Computed values

According to DD-RSH-CAM, antisite Pt on the Ba sublattice in Ba₂PtZrO₆ (No. 225) (remark: further charges may be stable) has a (+2/+1) CTL above the VBM of 0.64 eV, a (+2/+1) CTL below the CBM of 3.65 eV, a (+1/0) CTL above the VBM of 0.96 eV and a (+1/0) CTL below the CBM of 3.34 eV.

According to DFT (r2SCAN), a neutral N vacancy in Ti₈ON₇ (No. 225) (Wyckoff position 24d at (0, 0.25, 0.25), in the N-rich limit) has an unrelaxed defect formation energy of 3.44 eV and a total moment difference (final − initial) of 0.0 μB.